DFT results

We ran r2SCAN on HSE06 geometries on a Rh substitutional on Hf in monoclinic HfO$_2$ (P2$_1$/c, monoclinic) (charge 0, spin 1/2, about C1 symmetry, nucleus: O with 1 Rh at 2.09 Å and 3 Hf at 2.17 to 2.27 Å, 2.09 Å from the atom with the most spin) and found that its quadrupole coupling eQVzz/h of ¹⁷O is -4.07 MHz and its net spin on the atom (in its Voronoi cell) is 0.049 electrons. We ran r2SCAN+rVV10 on rescaled r2SCAN geometries on interstitial Br in TiAlN2 (I41/amd) (Br takes a site of N and pushes that atom out, under 1 bar of Br2, if no compound forms) (remark: not checked against measurements; the small cell strains the interstitial, raising its energy) and found that its log10 of the solubility in Br atoms per host atom (100 °C) is -139.2, its log10 of the solubility in Br atoms per host atom (400 °C) is -79.4 and its log10 of the solubility in Br atoms per host atom (800 °C) is -51.6. We ran optB88-vdW//rev-vdW-DF2 on the elementary step Mo(CH$_2$CHCHCH$_2$)$_3$* + O* ⟶ Mo(CH$_2$CHCHCH$_2$)$_2$(CH$_2$CHCCH$_2$)* + OH* on O-precovered Mo(110) at 9.1 O per nm² (1.75 nm² cell) (remark: the same calculation in rev-vdW-DF2 missed its lab check on clean surfaces' barriers) and found that its activation barrier from the separately adsorbed reactants is 1.36 eV. When F at a vacancy of Ru near Ru on Al's site in RuAl intermetallic (Pm$\bar{3}$m, cubic) is calculated with PBEsol (remark: not checked against measurements; it's magnetic in only some functionals), the formation energy relative to that of F on Al's site is -1.59 eV. When a Fe substitutional on Zn in zinc-blende ZnS is calculated with r2SCAN, the distance from the Fe atom to its nearest neighbour, S (charge +1) is 2.30 Å, the displacement of the Fe atom from the lattice site (charge +1) is 0.02 Å, the distance from the Fe atom to its nearest neighbour, S (charge 0) is 2.34 Å, the displacement of the Fe atom from the lattice site (charge 0) is 0.02 Å, the distance from the Fe atom to its nearest neighbour, S (charge -1) is 2.32 Å and the displacement of the Fe atom from the lattice site (charge -1) is 0.01 Å. When an O atom (bonded to 1 In and 2 Ga; 3.97 Å from the defect) at an O vacancy with one H 3.9 Å away (charge -1; as H on metal; the missing O was bonded to 1 In and 2 Ga; the metals nearest to the vacant site are In at 1.4 Å, Ga at 1.7 Å, Zn at 2.2 Å, Ga at 2.8 Å and Zn at 3.6 Å) in amorphous mixed oxide of indium, gallium and zinc in the atomic proportions 1:2:1 is calculated with LAK on r2SCAN geometries (remark: such values missed their lab check; a learned potential made the glass; metals trap two of the electrons, and in HSE06 such forms are almost never as stable as charge +1), the quadrupole coupling C_Q of ¹⁷O is 4.38 MHz. We ran TASK on r2SCAN+rVV10 geometries on a short-circuited TaN(111)/Al$_{0.86}$Sc$_{0.14}$N(0001)/TaN(111) capacitor with a wurtzite film and Ta-terminated electrodes (8 cation planes thick, ordered alloy with zigzag chains of the rarer cation, rock-salt TaN strained to fit the film, abrupt single-domain model) (remark: the same calculation in r2SCAN+rVV10 missed its lab check; an electrode reconstructed; includes any change in the interface's bonding) and found that its change in the electron barrier on polarization switching (pointing away from the electrode minus toward it) is -0.18 eV. When the second intermediate in the NH$_2$O⁻-mediated aqueous cleavage of the Si-Si bond of the silicon model cluster SiH(SiH$_3$)F-SiH$_3$ (3 further explicit waters, etchant at 1 mol/L, associative path; at this point: with the bond broken and a new group on the center) is calculated with ωB97M-V/SMD//B3LYP-D4, the Si-Si Wiberg bond order (bond to the leaving group) is 0.18, the intrinsic atomic orbital charge on the central Si is 1.18 e, the intrinsic atomic orbital charge on the leaving Si is -0.23 e and the Si-O Wiberg bond order (new bond) is 0.70. When an adlayer of Cp on Mo/Si-terminated tetragonal MoSi2(110) (1.61 nm² cell) is calculated with optB88-vdW//rev-vdW-DF2 (remark: not checked against measurements), the mean formation energy per adsorbate (0.6 per nm², against CH4(g) and H2(g)) is 4.89 eV, the mean formation energy per adsorbate (1.2 per nm², against CH4(g) and H2(g)) is 4.90 eV, the mean formation energy per adsorbate (1.9 per nm², against CH4(g) and H2(g)) is 5.00 eV, the mean formation energy per adsorbate (2.5 per nm², against CH4(g) and H2(g)) is 5.02 eV, the mean formation energy per adsorbate (3.1 per nm², against CH4(g) and H2(g)) is 5.17 eV and the mean formation energy per adsorbate (3.7 per nm², against CH4(g) and H2(g)) is 5.36 eV. We ran r2SCAN+rVV10 on antipolar o-Hf$_{0.5}$Zr$_{0.5}$O$_2$ (Pbca) with 12.5% Ga cation substitution compensated by 3.12% vacancies on the O sublattice (clamped to the polar phase's (001) plane at 0% biaxial strain, in its own lowest orientation, one quasi-random Hf14Zr14Ga4O62 cell) and found that its effective coordination number of Ga is 5.4, its mean bond length of Ga is 2.006 Å, its effective coordination number of Hf is 6.5, its mean bond length of Hf is 2.121 Å, its effective coordination number of Zr is 6.7 and its mean bond length of Zr is 2.148 Å. We ran r2SCAN on an O atom (bonded to 3 In and 1 Ga; 3.20 Å from the defect) at an O vacancy (charge 0; the missing O was bonded to 2 In and 1 Ga; nearest metals Ga at 1.6 Å, In at 1.9 Å, In at 2.6 Å, Ga at 3.1 Å and In at 3.6 Å) in amorphous InGaO_x (In/Ga = 2/1) (remark: such values missed their lab check; a learned potential made the glass) and found that its quadrupole coupling C_Q of ¹⁷O is 2.71 MHz and its field-gradient asymmetry η is 0.72. When a W interstitial in ordered Ga$_{0.5}$Al$_{0.5}$Sb (P$\bar{4}$m2, tetragonal) (an ordered alloy) is calculated with r2SCAN+rVV10 with HSE06 band edges (remark: a lower state may be missing), the zero phonon line (electron capture at charge +1) is 0.58 eV, the relaxation energy (electron capture at charge +1) is 0.08 eV and the emission width at 300 K (electron capture at charge +1) is 0.15 eV. We ran PBEsol ΔSCF on r2SCAN+rVV10 geometries on a Zr atom (in C4H13N2OZr; bonded to O and 2 N, and to 2 O of the surface) of the adsorbed product of the step O-Zr(NMe2)3* + H2O → O-Zr(NMe2)2(OH)* + HNMe2 (earlier: Zr(NMe2)4 binds at O-H and loses NMe2 as HNMe2) on amorphous InGaZnO4 with 6.9 OH per nm² (coverage 0.86 per nm²) (remark: its lab check passed, but had no case like this; one small patch, and a learned potential made the glass; the surface is metastable, as it has a lower form; its calibration, in a metal, may not carry over; the product may have lower forms; less sure for a transition metal in a compound) and found that its core-level Zr 3d5/2 binding energy (from the vacuum level of the adsorbate-free surface, calibrated to one measured line) is 185.55 eV. We ran ωB97X-D3(BJ) on a ligand-transfer intermediate in the gas-phase reaction YCl$_3$ + AlH(CH$_3$)$_2$ → YHCl$_2$ + Al(CH$_3$)$_2$Cl (singlet, with both the old and the new bonds) and found that its Y-Cl distance (bond that the reaction breaks) is 2.57 Å, its Y-Cl Mayer bond order (bond that the reaction breaks) is 0.63, its Al-H distance (bond that the reaction breaks) is 1.71 Å, its Al-H Mayer bond order (bond that the reaction breaks) is 0.45, its Y-H distance (bond that the reaction forms) is 2.10 Å and its Y-H Mayer bond order (bond that the reaction forms) is 0.48. When Cl on O's site next to Nb on Zr's site in monoclinic ZrO2 (P21/c) (charge +1, spin 1/2, on the O site with 3 Zr at a mean 2.09 Å, about C1 symmetry, nucleus: Cl with 1 Nb at 2.37 Å, 2 Zr at 2.45 to 2.62 Å and 3 O at 2.63 to 2.70 Å, part of the defect, 2.37 Å from the atom with the most spin) is calculated with HSE06 (remark: the isotropic part lacks core polarization; in a test radical the isotropic part was over 25% off the all-electron value), the isotropic ³⁵Cl hyperfine coupling a is -5.39 MHz and the axial ³⁵Cl hyperfine coupling b (A∥ = a + 2b) is 1.75 MHz. We ran HSE06 ΔSCF on r2SCAN+rVV10 geometries on an S atom (bonded to H and C, and to Ga of the surface) of intact adsorbed EtSH on pristine In$_{0.5}$Ga$_{0.5}$As (110) facet (coverage 0.69 per nm²) (remark: its lab check passed, but had no case like this; the alloy is an ordered stand-in) and found that its core-level S 2p3/2 binding energy (from the vacuum level of the adsorbate-free surface, calibrated to one measured line) is 168.52 eV. When HfO$_2$:(Ca,W) in the polar Pca2₁ phase, on 3.12% and 3.12% of cation sites respectively (stress-free, one quasi-random Hf30CaWO64 cell) is calculated with PBEsol (remark: not checked against measurements), the Hill bulk modulus is 208 GPa and the Hill shear modulus is 108 GPa. We ran rev-vdW-DF2 on substitutional N on one Sc site 2.6 Å below the Sc-terminated ScSi(010) surface (axes c < a < b, N relaxes off the site) and found that its height of N above the clean surface's top atoms is -3.13 Å, its displacement of N from the lattice site is 2.05 Å, its distance from N to the nearest Si is 1.92 Å, its distance from N to the nearest Sc is 2.12 Å, its Bader charge of N is -1.94 e and its largest displacement of a host atom is 0.28 Å. We ran rev-vdW-DF2 on the reaction Rh(CH2CHCHCH2)(Cp)* + O* → Rh(Cp)* + CH2CHCH(CH2)O* on Rh(100) (remark: the saddle is only one stage's, and another may be higher; a lower path, on which other bonds change too, may exist; DFT didn't follow the whole path) and found that its Rh-C distance in the transition state (breaking bond) is 3.89 Å, its C-O distance in the transition state (forming bond) is 1.45 Å, its magnitude of the transition state's imaginary frequency (rigid slab) is 63 cm-1, its net Bader charge on the adsorbate in the transition state is -0.79 e and its zero-point correction to the forward barrier is 0.07 eV. When the 8-formula-unit SrZrO$_3$ perovskite supercell with 1 Y substituted for Zr and 1 F for O (lowest arrangement found, stress-free, space group P1) is calculated with HSE06 on r2SCAN+rVV10 geometries (remark: not checked against measurements), the computed band gap is 5.24 eV. We ran optB88-vdW//rev-vdW-DF2 on the reaction CHNH2* → CHNH* + H* on Al/Cu-terminated η2-CuAl(001) (axes b < c < a) (remark: the same calculation in rev-vdW-DF2 missed its lab check) and found that its activation barrier from the adsorbed reactant is 0.99 eV. We ran r2SCAN+rVV10 on a surface Zn atom (bonded to 3 O; 1.4 Å below the adsorbate-free surface's top heavy atom) beside intact adsorbed SiH4 on hydroxylated wurtzite ZnO(0001), with 5.6 bridging OH per nm² (coverage 0.92 per nm²) (remark: the slab has an unscreened polarization field; at best metastable, as a reacted form is lower; a bond of the surface opens) and found that its shortest bond length Zn-O is 1.92 Å and its longest bond length Zn-O is 1.94 Å. When the aqueous Ge(OGeH$_3$)(OH)$_2$-OGeH$_3$ + H$_2$O$_2$ reaction (Ge–O cleaved, etchant O–O bond preserved, GeO$_2$ cluster model) (3 further explicit waters, etchant at 1 mol/L, associative path) is calculated with ωB97M-V/SMD//B3LYP-D4 (remark: this method missed its lab check; the change with temperature is unreliable), the Gibbs energy barrier at 80 °C (largest rise from the reactants or any minimum reached first) is 70.1 kJ/mol and the log10 of the Eyring rate per bond in s⁻¹ (80 °C, 1 mol/L of etchant) is 2.5. We ran RPBE//r2SCAN+rVV10 on the reaction Sn(THF)2* + 4 F* → Sn vacancy + SnF4(THF)2(g) at a top Sn atom (originally bonded to 6 F) on SnF$_4$ (001) (1.65 nm² cell) (remark: not checked against measurements; a state may be metastable) and found that its desorption energy of the etch product is 0.37 eV.